Calculated properties

Compound & Space group & System & Theory & Remark & Result \\
\hline
strontium silver germanide SrAgGe$_{3}$ & I4mm, No. 107 & neutral silver vacancy, 25-atom simulation cell & revTPSS & - & density of states within about 0.4 eV of the Fermi level 0.328 states/eV per atom \\
YbH$_{2}$O$_{2}$Cl & P2$_{1}$/m, No. 11 & - & r2SCAN & doubtful: the average over energy may be far from the value at the Fermi level itself, and can even change the other way & density of states within about 0.4 eV of the Fermi level 2.021 states/eV per atom \\
Ca3AlO & Pm-3m & - & LDA & - & density of states within about 0.4 eV of the Fermi level 0.565 states/eV per atom \\
scandium hafnium platinum silicide ScHfPt$_{4}$Si$_{2}$ & Amm2, No. 38 & germanium at the silicon position (next to 3 Hf and 6 Pt), dopant: Ge, 25% & rMS-RPBEl & - & density of states within about 0.4 eV of the Fermi level 0.329 states/eV per atom \\
barium lanthanum iron oxide Ba$_{3}$LaFe$_{2}$O$_{9}$ & P$\bar{3}$m1, No. 164 & neutral iron vacancy, 30-atom simulation cell & HSE06 & - & density of states within about 0.4 eV of the Fermi level 0.052 states/eV per atom; spin polarisation near the Fermi level -97.65 %; net spin moment of the cell 12 μB; largest spin moment on one atom 2.893 μB \\
yttrium cobalt nickel arsenide Y$_{2}$CoNi$_{3}$As$_{4}$ & C222, No. 21 & iron at the nickel position (5-fold site), substituted fraction x = 1/9 & r2SCAN & doubtful & density of states within about 0.4 eV of the Fermi level 0.360 states/eV per atom; spin polarisation near the Fermi level 2.24 %; net spin moment of the cell 3.547 μB; largest spin moment on one atom 1.409 μB \\
ordered Zr$_{0.2}$Ti$_{0.8}$Se$_{2}$ & P$\bar{3}$m1, No. 164 & neutral titanium vacancy (site 1 of 2), 45-atom simulation cell & rVV10 & - & density of states within about 0.4 eV of the Fermi level 0.473 states/eV per atom \\
Ba4SrCa3 & P4/mmm & - & r2SCAN & - & density of states within about 0.4 eV of the Fermi level 1.527 states/eV per atom \\
scandium hafnium phosphide ScHfP$_{2}$ & I4$_{1}$/amd, No. 141 & zirconium at the hafnium position, substituted fraction x = 1/8 & HSE06 & - & density of states within about 0.4 eV of the Fermi level 0.267 states/eV per atom \\
Fe13Ge3 & Pm-3m & Co substituting for Ge, 1 in 6 & r2SCAN+rVV10 & - & density of states within about 0.4 eV of the Fermi level 0.580 states/eV per atom; spin polarisation near the Fermi level -38.82 %; net spin moment of the cell 68.92 μB; largest spin moment on one atom 2.861 μB \\
Zr$_{2}$V$_{3}$Ir intermetallic & P6$_{3}$/mmc, No. 194 & hafnium at the zirconium position, dopant: Hf, 8.33% & r2SCAN+SOC & - & density of states within about 0.4 eV of the Fermi level 0.934 states/eV per atom \\
Ca6AuAg & I4/mmm & neutral H interstitial, 32-atom cell & HISS & - & density of states within about 0.4 eV of the Fermi level 0.679 states/eV per atom \\
La$_{5}$Ag$_{2}$Sn intermetallic & I4/mcm, No. 140 & lutetium at the lanthanum position (12-fold site), substituted fraction x = 1/20 & HSE06 & - & density of states within about 0.4 eV of the Fermi level 0.917 states/eV per atom \\
Ta$_{3}$VPt$_{4}$ intermetallic & Fmm2, No. 42 & - & MS0 & - & density of states within about 0.4 eV of the Fermi level 0.576 states/eV per atom; spin polarisation near the Fermi level -21.92 %; largest spin moment on one atom 1.371 μB \\
Al$_{3}$NiRhIrZr$_{3}$ & P3, No. 143 & - & LDA & - & density of states within about 0.4 eV of the Fermi level 0.540 states/eV per atom \\
potassium gold bromide K$_{2}$AuBr$_{4}$ & P4/mmm, No. 123 & calcium at the potassium position, substituted fraction x = 1/8 & HSE06 & - & density of states within about 0.4 eV of the Fermi level 0.249 states/eV per atom \\
CoRhPtAl$_{4}$ intermetallic & C2/m, No. 12 & - & LDA & - & density of states within about 0.4 eV of the Fermi level 0.347 states/eV per atom \\
niobium tin selenide NbSn$_{2}$Se$_{6}$ & C2/m, No. 12 & - & r2SCAN+D3(BJ) & - & density of states within about 0.4 eV of the Fermi level 0.276 states/eV per atom \\
FeAl$_{2}$ intermetallic & P4/mmm, No. 123 & - & PBEsol+SOC & - & density of states within about 0.4 eV of the Fermi level 0.608 states/eV per atom; largest spin moment on one atom 0.848 μB; largest orbital moment on one atom, in size 0.025 μB \\
TaSn2S4Se2 & P-3m1 & neutral Sn interstitial, 36-atom cell & HSE06+D3(BJ) & - & density of states within about 0.4 eV of the Fermi level 0.204 states/eV per atom \\
Y$_{3}$Sn$_{7}$ intermetallic & Cmmm, No. 65 & neutral tin vacancy (site 2 of 4), 30-atom simulation cell & HSE06 & - & density of states within about 0.4 eV of the Fermi level 0.382 states/eV per atom \\
Pd$_{11}$In$_{5}$ intermetallic & P2/m, No. 10 & neutral palladium vacancy (site 6 of 7), 32-atom simulation cell & optB88-vdW & - & density of states within about 0.4 eV of the Fermi level 0.361 states/eV per atom \\
strontium silicide SrSi$_{6}$ & Cmcm, No. 63 & - & r2SCAN+rVV10 & - & density of states within about 0.4 eV of the Fermi level 0.270 states/eV per atom \\
Sc2SiTe & R-3m & P substituting for Si, 1 in 7 & r2SCAN+D3(BJ) & - & density of states within about 0.4 eV of the Fermi level 0.201 states/eV per atom \\
barium palladium silicide BaPd$_{6}$Si$_{4}$ & P$\bar{6}$m2, No. 187 & - & optB88-vdW & - & density of states within about 0.4 eV of the Fermi level 0.412 states/eV per atom \\
Zr$_{2}$Pd$_{4}$ZnAl intermetallic & P$\bar{3}$m1, No. 164 & neutral zirconium antisite on the aluminum site, 72-atom simulation cell & r2SCAN & - & density of states within about 0.4 eV of the Fermi level 0.543 states/eV per atom \\
platinum niobium sulfide PtNb$_{2}$S$_{6}$ & - & neutral niobium vacancy in a sheet, 27-atom simulation cell & r2SCAN & doubtful: the average over energy may be far from the value at the Fermi level itself, and can even change the other way & density of states within about 0.4 eV of the Fermi level 0.171 states/eV per atom \\
MAX-phase GaTi$_{2}$C & - & copper at the gallium position, dopant: Cu, 25% & r2SCAN & - & density of states within about 0.4 eV of the Fermi level 0.476 states/eV per atom \\
ordered Ta$_{0.5}$Nb$_{0.5}$Ru$_{2}$Rh & Pmm2, No. 25 & gold at the ruthenium position (site 4 of 4), substituted fraction x = 1/16 & r2SCAN & - & density of states within about 0.4 eV of the Fermi level 0.837 states/eV per atom \\
Mg$_{4}$Rh$_{2}$Ag$_{3}$ intermetallic & P$\bar{3}$m1, No. 164 & neutral silver antisite on the rhodium site, 36-atom simulation cell & HSE06 & - & density of states within about 0.4 eV of the Fermi level 0.229 states/eV per atom \\
Ga$_{5}$N$_{4}$As & R3m, No. 160 & - & r2SCAN & - & density of states within about 0.4 eV of the Fermi level 0.090 states/eV per atom \\
NbSe2 & P63/mmc & Pd substituting for Nb (site 2 of 2), 1 in 16 & GFN1-xTB (tight binding) & doubtful: it relaxed to a cell whose proportions differ from the given one's by over 8% & density of states within about 0.4 eV of the Fermi level 0.920 states/eV per atom \\